First-principles data

When Au₂Sr₃Si₄ (space group C2/m) is calculated with r2SCAN, the DOS at the Fermi level (SOC included) is 0.40 per eV per atom.

We ran r2SCAN+rVV10 on Tb₂Cs₃Br₉ (space group R3̄c) and found that its elastic shear modulus is 7.8 GPa, its elastic modulus is 20.3 GPa, its transverse contraction ratio is 0.29, its volumetric mass density is 4.71 g/cm^3, its bulk modulus (K) is 16.2 GPa and its A^U is 0.48.

When Y₃Gd₅O₁₂ (space group I2₁2₁2₁) is calculated with r2SCAN, the valence band effective density of states Nv at room temperature is 4.9e+20 cm⁻³, the splitting between the top valence band and the next same-spin band is 0.00 eV and the absolute energy difference between the majority- and minority-spin VBMs is 0.03 eV.

We ran r2SCAN+rVV10 on ordered Ba₀.₅Sr₀.₅S (space group P6₃/mmc) and found that its calculated band gap Eg is 2.48 eV.

We ran r2SCAN on Ti₃Mg (space group P6̄m2) and found that its mean Mg Bader volume is 8.8 Å3 and its mean Ti Bader volume is 21.6 Å3.

When InTl₃Se₂ (space group C2/m) is calculated with HSE06, the calculated electronic band gap Eg with SOC included is 0.00 eV.

When Hf2NbPd9 (space group P4/mmm) is calculated with r2SCAN, the DOS at the Fermi level (SOC included) is 0.40 per eV per atom.

When DyTb₂Na₃S₆ (space group C2/m) is calculated with r2SCAN, the energy spacing of the two uppermost valence bands is 0.00 eV.